Formula; Symmetry; System; Method; Remark; E_form [eV]
TiO2-II; Pbcn; neutral O vacancy, 24-atom cell, O-rich; DFT-PBE; doubtful: it includes the strain energy of another functional's geometry; 5.23
Hf3ZnN; Cmcm; neutral Hf vacancy (14-fold site), 30-atom cell, from the pure elements; DFT (r2SCAN); -; 3.60
ordered Zr0.75Ti0.25O2; I-42m; neutral H_{i} center, 24-atom cell, from the pure elements; DFT-PBE; doubtful: it includes the strain energy of another functional's geometry; 2.13
aluminum nitride (AlN); -; neutral O_{i} center, 48-atom cell, from the pure elements; DFT (r2SCAN); -; 1.47
Rh3IrO8; C2/m; neutral Rh vacancy (site 2 of 2), 24-atom cell, from the pure elements; DFT-PBE; -; 4.51
GeSSe; -; neutral V_{Se} center in a sheet, 36-atom cell, from the pure elements; DFT-PBE; doubtful; -0.20
Pb4TeSe3; Pm-3m; neutral Te vacancy, 32-atom cell, from the pure elements; DFT-PBEsol; -; 1.58
TaW intermetallic; Cmmm; neutral V_{W} center, 32-atom cell, W-rich; MACE-MPA-0 (machine-learned potential); -; 3.74